Relaxed structures from a DFT study of interstitial Na at the 90° Shockley partial in C (Fd-3m)

They can include metastable forms and reference structures, such as a clean host or a free molecule. Learned potentials proposed many of the starting structures, and made any amorphous part.

The defect in the dipole's cell (C576Na, charge +1), relaxed in r2SCAN:
577
Lattice="12.3639 -12.4029 0.0097 13.8274 12.4029 -0.0127 0 0 10.0687" pbc="T T T"
C 12.937 -10.568 0.014
C 14.345 -10.036 0.016
C 9.926 -8.514 0.008
C 14.283 -8.492 0.012
C 11.373 -7.987 0.009
C 15.705 -7.96 0.009
C 6.919 -6.459 0.008
C 11.345 -6.436 0.008
C 15.69 -6.435 0.007
C 12.802 -5.923 0.008
C 12.818 -4.379 0.007
C 17.143 -4.413 0.007
C 14.282 -3.874 0.005
C 18.59 -3.929 0.018
C 5.402 -3.848 0.003
C 9.897 -3.841 0.004
C 18.62 -2.403 0.026
C 9.958 -2.287 0.007
C 14.346 -2.332 0.002
C 2.365 -1.815 0.016
C 11.474 -1.79 0.006
C 2.204 -0.247 0.033
C 11.624 -0.244 0.015
C 0.72 0.264 0.015
C 4.984 0.317 0.046
C 13.107 0.259 0.001
C 13.245 1.806 0.003
C 4.837 1.892 0.007
C 8.997 1.93 0.018
C 14.731 2.313 -0.003
C 10.429 2.377 0.006
C 19.25 3.833 0.001
C 10.485 3.902 0.005
C 14.809 3.859 0
C 11.931 4.395 0.003
C 16.293 4.367 -0.002
C 20.758 4.359 -0.004
C 7.639 5.947 -0.001
C 11.955 5.926 0.003
C 16.315 5.923 -0.001
C 9.079 6.437 0.013
C 13.401 6.44 0
C 17.786 6.446 0
C 9.076 7.947 0.026
C 13.386 7.98 -0.001
C 17.768 8.011 -0.003
C 10.504 8.458 -0.002
C 14.824 8.505 -0.002
C 14.762 10.051 -0.002
C 11.862 10.539 -0.008
C 20.067 -1.938 0.113
C 8.775 0.448 0.174
C 20.353 -0.459 0.378
C 7.274 0.458 0.843
C 21.965 -0.473 1.079
C 6.947 1.945 1.139
C 7.662 -3.814 1.233
C 7.674 -2.233 1.203
C 9.262 -1.74 1.249
C 18.021 -0.351 1.213
C 15.276 0.239 1.236
C 24.77 0.245 1.247
C 15.429 1.784 1.25
C 16.947 2.278 1.246
C 21.657 2.311 1.223
C 8.327 2.476 1.249
C 21.52 3.846 1.25
C 5.484 4.459 1.231
C 10.781 -10.583 1.265
C 12.196 -10.048 1.27
C 12.119 -8.5 1.269
C 16.428 -8.469 1.262
C 9.172 -8.003 1.266
C 13.552 -7.979 1.269
C 9.139 -6.439 1.263
C 13.528 -6.438 1.267
C 17.842 -6.439 1.255
C 19.285 -5.956 1.266
C 6.179 -5.939 1.268
C 10.61 -5.918 1.267
C 14.971 -5.926 1.266
C 19.289 -4.457 1.278
C 10.62 -4.362 1.266
C 14.988 -4.394 1.264
C 6.17 -4.347 1.259
C 20.719 -3.964 1.317
C 12.103 -3.859 1.267
C 16.436 -3.9 1.263
C 16.486 -2.368 1.259
C 3.134 -2.321 1.275
C 12.167 -2.313 1.267
C 22.127 -1.954 1.259
C 17.927 -1.899 1.264
C 4.593 -1.762 1.283
C 13.654 -1.809 1.261
C 13.787 -0.264 1.254
C 4.441 -0.199 1.344
C 9.514 -0.19 1.311
C 2.899 0.292 1.305
C 10.97 0.282 1.282
C 19.698 1.735 1.252
C 11.098 1.832 1.268
C 2.72 1.855 1.269
C 12.561 2.329 1.264
C 4.106 2.404 1.26
C 17.019 3.838 1.255
C 12.633 3.871 1.262
C 8.347 3.961 1.259
C 18.517 4.348 1.266
C 9.785 4.426 1.263
C 14.099 4.38 1.259
C 9.8 5.937 1.269
C 14.124 5.925 1.259
C 18.529 5.928 1.261
C 11.238 6.439 1.263
C 15.585 6.442 1.258
C 11.227 7.964 1.262
C 15.567 7.994 1.258
C 12.653 8.489 1.258
C 17.022 8.528 1.258
C 12.601 10.028 1.253
C 14.011 10.565 1.255
C 13.872 12.137 1.253
C 20.714 -2.464 1.355
C 19.398 0.126 1.374
C 7.371 -0.158 2.316
Na 20.905 0.762 2.317
C 6.208 2.47 2.436
C 12.94 -10.568 2.533
C 10.04 -10.053 2.53
C 14.347 -10.034 2.535
C 9.934 -8.505 2.528
C 14.283 -8.493 2.529
C 11.378 -7.982 2.528
C 15.705 -7.968 2.525
C 6.92 -6.465 2.525
C 11.348 -6.434 2.526
C 15.687 -6.443 2.524
C 8.395 -5.922 2.52
C 12.803 -5.922 2.526
C 17.122 -5.941 2.519
C 12.819 -4.379 2.525
C 17.131 -4.433 2.524
C 8.396 -4.339 2.511
C 18.569 -3.969 2.528
C 14.281 -3.875 2.523
C 5.434 -3.819 2.523
C 9.892 -3.835 2.525
C 18.576 -2.489 2.54
C 22.837 -2.411 2.531
C 9.942 -2.277 2.53
C 14.344 -2.334 2.52
C 5.393 -2.22 2.515
C 2.357 -1.817 2.53
C 11.468 -1.786 2.531
C 15.803 -1.841 2.517
C 7.021 -1.699 2.451
C 15.919 -0.29 2.503
C 24.103 -0.308 2.498
C 2.198 -0.247 2.54
C 11.618 -0.243 2.546
C 17.365 0.176 2.473
C 22.665 0.166 2.481
C 0.725 0.264 2.525
C 13.111 0.26 2.529
C 17.615 1.736 2.535
C 13.249 1.806 2.522
C 22.474 1.82 2.507
C 4.812 1.942 2.526
C 8.965 1.879 2.517
C 14.737 2.312 2.516
C 10.414 2.354 2.524
C 19.249 3.821 2.543
C 10.477 3.892 2.522
C 14.812 3.859 2.517
C 6.204 3.967 2.473
C 20.76 4.344 2.521
C 11.928 4.389 2.52
C 16.297 4.366 2.516
C 7.633 4.455 2.51
C 11.953 5.923 2.52
C 16.319 5.926 2.516
C 7.639 5.954 2.521
C 9.082 6.438 2.532
C 13.399 6.437 2.518
C 17.794 6.451 2.518
C 9.079 7.944 2.548
C 13.385 7.978 2.517
C 17.779 8.027 2.514
C 10.504 8.465 2.527
C 14.822 8.503 2.516
C 14.76 10.049 2.515
C 11.871 10.533 2.514
C 8.822 0.318 2.553
C 19.177 2.249 2.561
C 19.955 -1.951 2.662
C 5.033 0.445 2.698
C 19.548 -0.5 3.019
C 6.522 0.454 3.376
C 18.105 -0.47 3.622
C 6.851 1.933 3.671
C 10.775 -10.585 3.794
C 12.193 -10.05 3.795
C 12.117 -8.502 3.79
C 16.427 -8.464 3.789
C 9.17 -8.002 3.788
C 13.55 -7.981 3.789
C 9.141 -6.439 3.782
C 13.527 -6.441 3.786
C 17.844 -6.439 3.775
C 19.285 -5.95 3.789
C 6.178 -5.941 3.784
C 10.61 -5.919 3.784
C 14.969 -5.93 3.784
C 6.17 -4.351 3.778
C 10.621 -4.363 3.783
C 14.985 -4.401 3.783
C 19.29 -4.448 3.799
C 20.726 -3.96 3.823
C 12.104 -3.86 3.783
C 16.428 -3.911 3.782
C 7.658 -3.815 3.769
C 16.473 -2.39 3.782
C 3.124 -2.33 3.782
C 12.171 -2.315 3.784
C 7.667 -2.23 3.751
C 17.898 -1.951 3.774
C 22.102 -1.906 3.788
C 4.561 -1.763 3.779
C 13.658 -1.809 3.781
C 9.223 -1.74 3.809
C 13.792 -0.264 3.783
C 21.991 -0.346 3.775
C 4.292 -0.192 3.841
C 15.273 0.24 3.77
C 24.77 0.244 3.771
C 2.848 0.286 3.808
C 10.921 0.289 3.817
C 11.089 1.832 3.788
C 15.426 1.787 3.779
C 2.715 1.859 3.788
C 12.559 2.327 3.78
C 16.939 2.286 3.779
C 21.613 2.309 3.81
C 4.105 2.419 3.787
C 8.291 2.395 3.759
C 17.017 3.843 3.778
C 8.33 3.924 3.768
C 12.633 3.871 3.779
C 21.532 3.855 3.783
C 9.775 4.408 3.779
C 14.099 4.378 3.776
C 18.517 4.353 3.789
C 5.487 4.455 3.753
C 9.794 5.927 3.785
C 14.124 5.923 3.776
C 18.529 5.929 3.779
C 11.236 6.432 3.779
C 15.584 6.439 3.775
C 11.227 7.957 3.78
C 15.566 7.991 3.774
C 12.654 8.487 3.777
C 17.018 8.523 3.773
C 12.602 10.028 3.775
C 14.015 10.565 3.775
C 13.879 12.136 3.771
C 20.715 -2.455 3.862
C 9.368 -0.194 3.857
C 20.105 1.738 3.906
C 20.454 0.147 4.084
C 6.43 -0.178 4.83
C 9.918 -8.521 5.049
C 14.283 -8.492 5.048
C 11.369 -7.99 5.048
C 15.705 -7.961 5.044
C 6.92 -6.461 5.045
C 11.343 -6.438 5.044
C 15.69 -6.435 5.043
C 8.396 -5.926 5.037
C 12.801 -5.924 5.044
C 17.13 -5.93 5.037
C 12.818 -4.38 5.043
C 17.144 -4.413 5.043
C 8.401 -4.348 5.027
C 14.282 -3.874 5.041
C 5.402 -3.849 5.037
C 9.897 -3.842 5.04
C 22.832 -2.428 5.042
C 5.345 -2.292 5.028
C 9.958 -2.288 5.042
C 14.348 -2.331 5.04
C 11.474 -1.79 5.041
C 15.817 -1.838 5.034
C 6.798 -1.724 4.962
C 15.981 -0.294 5.003
C 24.103 -0.292 5.025
C 17.532 0.187 4.965
C 22.652 0.184 5.005
C 13.108 0.259 5.037
C 17.681 1.737 5.009
C 13.247 1.805 5.039
C 4.837 1.892 5.042
C 14.734 2.313 5.035
C 23.823 2.331 5.044
C 10.428 2.377 5.04
C 6.21 2.45 4.968
C 19.261 3.823 5.05
C 10.485 3.902 5.039
C 14.811 3.859 5.036
C 6.2 3.956 5.002
C 7.632 4.444 5.024
C 11.931 4.395 5.037
C 16.297 4.365 5.035
C 20.757 4.354 5.04
C 7.639 5.947 5.034
C 11.955 5.926 5.038
C 16.317 5.922 5.035
C 9.08 6.436 5.047
C 13.401 6.439 5.036
C 17.788 6.444 5.036
C 13.386 7.98 5.035
C 17.769 8.01 5.032
C 10.505 8.458 5.036
C 14.824 8.504 5.034
C 14.763 10.051 5.035
C 11.862 10.538 5.03
C 12.937 -10.568 5.055
C 14.345 -10.036 5.055
C 18.591 -3.93 5.056
C 18.624 -2.403 5.067
C 2.365 -1.815 5.052
C 2.205 -0.247 5.071
C 11.624 -0.244 5.051
C 0.721 0.264 5.057
C 4.984 0.317 5.081
C 22.383 1.762 5.052
C 8.997 1.93 5.052
C 19.243 2.242 5.079
C 9.077 7.944 5.062
C 20.072 -1.945 5.163
C 8.774 0.448 5.208
C 20.403 -0.467 5.481
C 7.274 0.458 5.877
C 21.905 -0.452 6.145
C 7.674 -2.232 6.237
C 6.948 1.945 6.174
C 10.759 -10.587 6.308
C 12.184 -10.051 6.31
C 12.113 -8.504 6.306
C 16.429 -8.47 6.297
C 9.152 -8.025 6.304
C 13.549 -7.981 6.305
C 9.131 -6.449 6.299
C 13.527 -6.439 6.302
C 17.843 -6.44 6.29
C 19.285 -5.957 6.301
C 6.179 -5.937 6.303
C 10.604 -5.925 6.302
C 14.972 -5.925 6.301
C 19.29 -4.459 6.314
C 10.618 -4.365 6.301
C 14.99 -4.392 6.3
C 6.17 -4.347 6.293
C 12.101 -3.86 6.301
C 16.441 -3.896 6.299
C 7.662 -3.813 6.268
C 16.498 -2.359 6.296
C 3.133 -2.321 6.31
C 12.167 -2.314 6.302
C 22.12 -1.95 6.303
C 17.948 -1.884 6.306
C 4.593 -1.761 6.318
C 13.655 -1.809 6.297
C 9.262 -1.74 6.283
C 13.79 -0.265 6.289
C 18.088 -0.324 6.267
C 9.514 -0.19 6.345
C 15.285 0.239 6.273
C 24.75 0.244 6.29
C 2.9 0.292 6.34
C 10.969 0.282 6.316
C 11.098 1.832 6.302
C 15.438 1.783 6.286
C 2.721 1.855 6.305
C 21.54 2.222 6.308
C 12.56 2.329 6.298
C 16.967 2.276 6.286
C 4.106 2.404 6.295
C 8.327 2.476 6.283
C 17.026 3.836 6.291
C 21.495 3.82 6.295
C 12.633 3.872 6.296
C 8.347 3.96 6.293
C 18.524 4.344 6.306
C 9.785 4.426 6.297
C 14.099 4.38 6.294
C 5.484 4.458 6.266
C 9.8 5.936 6.303
C 14.124 5.925 6.294
C 18.531 5.927 6.297
C 11.237 6.439 6.298
C 15.585 6.442 6.292
C 11.226 7.964 6.299
C 15.567 7.994 6.292
C 12.651 8.49 6.294
C 17.022 8.528 6.292
C 12.595 10.031 6.29
C 14.008 10.565 6.292
C 13.863 12.136 6.294
C 20.722 -3.973 6.353
C 20.719 -2.48 6.394
C 4.441 -0.199 6.379
C 19.895 1.698 6.373
C 19.541 0.155 6.516
C 7.371 -0.158 7.351
C 8.396 -4.339 7.545
C 5.393 -2.22 7.549
C 15.81 -1.836 7.55
C 7.021 -1.698 7.485
C 15.933 -0.287 7.534
C 24.045 -0.295 7.523
C 17.392 0.185 7.505
C 22.496 0.198 7.485
C 22.34 1.762 7.538
C 14.736 2.312 7.547
C 23.805 2.322 7.546
C 6.208 2.47 7.47
C 14.812 3.86 7.549
C 6.204 3.966 7.507
C 16.298 4.367 7.548
C 7.633 4.454 7.544
C 16.319 5.927 7.549
C 17.779 8.028 7.548
C 14.757 10.049 7.549
C 11.854 10.544 7.546
C 12.936 -10.568 7.566
C 14.345 -10.034 7.569
C 9.911 -8.526 7.561
C 14.282 -8.493 7.563
C 11.366 -7.994 7.561
C 15.705 -7.968 7.559
C 6.919 -6.462 7.56
C 11.341 -6.441 7.56
C 15.688 -6.442 7.558
C 8.393 -5.923 7.554
C 12.8 -5.926 7.56
C 17.124 -5.939 7.553
C 12.818 -4.381 7.559
C 17.136 -4.429 7.558
C 18.574 -3.964 7.563
C 14.282 -3.874 7.557
C 5.434 -3.818 7.557
C 9.891 -3.836 7.559
C 18.591 -2.48 7.573
C 22.829 -2.409 7.566
C 9.941 -2.277 7.564
C 14.347 -2.333 7.554
C 2.356 -1.817 7.564
C 11.467 -1.786 7.565
C 2.196 -0.247 7.574
C 11.617 -0.243 7.579
C 0.721 0.264 7.558
C 8.822 0.318 7.587
C 13.11 0.261 7.561
C 17.643 1.737 7.565
C 13.248 1.806 7.554
C 4.813 1.942 7.561
C 8.965 1.879 7.551
C 19.243 2.237 7.613
C 10.414 2.354 7.558
C 19.259 3.819 7.581
C 10.476 3.892 7.556
C 11.928 4.389 7.554
C 20.755 4.351 7.556
C 11.953 5.922 7.555
C 7.639 5.953 7.556
C 9.082 6.436 7.567
C 13.399 6.438 7.552
C 17.794 6.454 7.551
C 9.08 7.94 7.583
C 13.384 7.979 7.551
C 10.502 8.465 7.562
C 14.821 8.503 7.55
C 19.972 -1.947 7.685
C 5.034 0.445 7.733
C 19.641 -0.459 7.977
C 6.523 0.454 8.411
C 18.126 -0.452 8.645
C 6.851 1.933 8.705
C 10.758 -10.588 8.814
C 12.185 -10.052 8.82
C 12.114 -8.505 8.82
C 16.427 -8.464 8.823
C 9.164 -8.006 8.818
C 13.549 -7.982 8.82
C 9.139 -6.441 8.814
C 13.526 -6.441 8.819
C 17.845 -6.439 8.809
C 6.178 -5.937 8.817
C 10.608 -5.92 8.817
C 14.969 -5.929 8.817
C 19.286 -5.95 8.823
C 10.621 -4.364 8.816
C 14.986 -4.398 8.816
C 19.291 -4.448 8.832
C 6.17 -4.349 8.812
C 12.103 -3.86 8.816
C 16.432 -3.906 8.814
C 7.658 -3.814 8.803
C 16.481 -2.382 8.812
C 3.123 -2.33 8.815
C 12.171 -2.315 8.817
C 7.667 -2.229 8.785
C 17.915 -1.935 8.801
C 22.092 -1.896 8.817
C 4.561 -1.763 8.813
C 13.657 -1.809 8.812
C 9.223 -1.74 8.843
C 13.79 -0.263 8.812
C 21.948 -0.318 8.778
C 15.269 0.241 8.795
C 24.747 0.245 8.789
C 2.849 0.286 8.841
C 11.089 1.832 8.821
C 15.422 1.788 8.804
C 2.715 1.859 8.82
C 12.559 2.327 8.813
C 16.932 2.289 8.798
C 21.585 2.299 8.821
C 4.106 2.419 8.821
C 8.292 2.395 8.793
C 17.014 3.845 8.807
C 8.33 3.924 8.802
C 12.632 3.871 8.812
C 21.526 3.853 8.811
C 9.775 4.408 8.814
C 14.098 4.379 8.809
C 18.515 4.361 8.817
C 5.487 4.455 8.787
C 9.794 5.927 8.82
C 14.124 5.924 8.81
C 18.527 5.933 8.81
C 11.236 6.432 8.813
C 15.584 6.44 8.809
C 11.227 7.956 8.812
C 15.565 7.992 8.807
C 12.651 8.489 8.809
C 17.017 8.523 8.806
C 12.597 10.033 8.805
C 14.011 10.566 8.806
C 13.869 12.136 8.796
C 20.725 -3.959 8.856
C 20.715 -2.454 8.889
C 4.292 -0.192 8.875
C 9.368 -0.194 8.891
C 10.92 0.289 8.851
C 20.118 1.73 8.883
C 20.487 0.182 9.018
C 6.43 -0.178 9.865
C 6.798 -1.724 9.996
C 15.966 -0.294 10.026
C 24.104 -0.289 10.048
C 17.498 0.186 9.979
C 22.656 0.192 10.01
C 17.645 1.742 10.022
C 6.21 2.451 10.002
C 6.2 3.956 10.036
C 8.397 -5.923 10.07
C 17.13 -5.93 10.07
C 8.401 -4.347 10.061
C 22.832 -2.429 10.067
C 5.345 -2.292 10.062
C 15.813 -1.839 10.062
C 22.401 1.781 10.059
C 19.191 2.259 10.054
C 23.838 2.336 10.062
C 7.632 4.444 10.058
